When the dilute limit of Te doping in SrRuO₃ (SRO) (R3̄c) is calculated with r²SCAN (remark: it replaces Ru; with a chemical potential of -1.2 eV for the replaced atom), the heat of solution with respect to the pure elemental solute is -0.05 eV.